| Crystal | Space group | Theory | Result |
|---|---|---|---|
| Tl3SbAs2Te6 | C2/m, monoclinic | HSE | enthalpy of formation -0.15 eV per atom |
| Pt2B | Fddd | r²SCAN | DOS near E_F (about ±0.4 eV) 0.276 states/eV per atom |